First-principles data

r²SCAN+SOC predicts that electrons in LaAs2 (P21/c) (remark: The undoped crystal's own electrons and holes change the coefficient by 10 μV/K or more up to 10¹⁸ per cm³ at 300 K, up to 10¹⁹ at 600 K and up to 10²⁰ at 900 K, and the second set's often at heavier doping and lower temperature too. Those values hang on the gap, and on giving electrons and holes the same relaxation time. r2SCAN usually makes a gap too narrow. HSE06 gives these bands a gap of 0.37 eV) has a Seebeck coefficient S at T = 900 K and doping concentration 1e+18 cm⁻³ of -42 uV/K, a Seebeck coefficient S at T = 900 K and doping concentration 1e+19 cm⁻³ of -97 uV/K, a Seebeck coefficient S at T = 900 K and doping concentration 1e+20 cm⁻³ of -211 uV/K and a Seebeck coefficient S at T = 900 K and doping concentration 1e+21 cm⁻³ of -91 uV/K. r²SCAN+SOC gives conduction-band electrons in CsSmS2 (R-3m, rhombohedral) a Seebeck coefficient S at T = 900 K and doping concentration 1e+18 cm⁻³ of -662 uV/K, a Seebeck coefficient S at T = 900 K and doping concentration 1e+19 cm⁻³ of -464 uV/K, a Seebeck coefficient S at T = 900 K and doping concentration 1e+20 cm⁻³ of -270 uV/K and a Seebeck coefficient S at T = 900 K and doping concentration 1e+21 cm⁻³ of -104 uV/K. HSE06+SOC gives holes in SrBeF4 (P21/c) (remark: The holes are so heavy that they may hop rather than move in bands, which the calculation assumes) a Seebeck coefficient S at T = 900 K and doping concentration 1e+18 cm⁻³ of 892 uV/K, a Seebeck coefficient S at T = 900 K and doping concentration 1e+19 cm⁻³ of 693 uV/K, a Seebeck coefficient S at T = 900 K and doping concentration 1e+20 cm⁻³ of 495 uV/K and a Seebeck coefficient S at T = 900 K and doping concentration 1e+21 cm⁻³ of 297 uV/K. HSE06+SOC predicts that positive charge carriers (holes) in C16H16CdN6O8 (P-1, triclinic) has a Seebeck coefficient S at T = 900 K and doping concentration 1e+18 cm⁻³ of 733 uV/K, a Seebeck coefficient S at T = 900 K and doping concentration 1e+19 cm⁻³ of 534 uV/K, a Seebeck coefficient S at T = 900 K and doping concentration 1e+20 cm⁻³ of 335 uV/K and a Seebeck coefficient S at T = 900 K and doping concentration 1e+21 cm⁻³ of 122 uV/K.